La6Sn2ON [Fm-3m] by r2SCAN+rVV10 => Fermi-level density of states g(EF) in the presence of SOC 0.77 per eV per atom
monoclinic La2Co2Sn2C [C2/m, No. 12] by r2SCAN => Fermi-level density of states g(EF) in the presence of SOC 0.57 per eV per atom
tetragonal BaAu2Ge2 [I4/mmm, No. 139] by r2SCAN => Fermi-level density of states g(EF) in the presence of SOC 0.36 per eV per atom
CaLa3Ir [P21] by r2SCAN => Fermi-level density of states g(EF) in the presence of SOC 0.91 per eV per atom, E_coh (SOC) 4.38 eV atom⁻¹
rhombohedral Na2AgSnCl6 [R3, No. 146] by r2SCAN+rVV10 => Fermi-level density of states g(EF) in the presence of SOC 0.29 per eV per atom
monoclinic Cs3PaPu2S6 [C2/m, No. 12] by r2SCAN+rVV10 => Fermi-level density of states g(EF) in the presence of SOC 0.68 per eV per atom
tetragonal HfRuIr6 [P4/mmm, No. 123] by r2SCAN => Fermi-level density of states g(EF) in the presence of SOC 0.75 per eV per atom, E_coh (SOC) 6.70 eV atom⁻¹
monoclinic Mg8PdAu2 [C2/m, No. 12] by r2SCAN => Fermi-level density of states g(EF) in the presence of SOC 0.32 per eV per atom
Zr3CoNiAuAl3 [P-6] by r2SCAN => Fermi-level density of states g(EF) in the presence of SOC 0.33 per eV per atom
TaNbC2 [P4/mmm] by r2SCAN => Fermi-level density of states g(EF) in the presence of SOC 0.33 per eV per atom, E_coh (SOC) 7.93 eV atom⁻¹
Sr2IrZn2 [C2/m] by r2SCAN => Fermi-level density of states g(EF) in the presence of SOC 0.46 per eV per atom
B19 TiPt by r2SCAN => Fermi-level density of states g(EF) in the presence of SOC 0.71 per eV per atom, E_coh (SOC) 5.89 eV atom⁻¹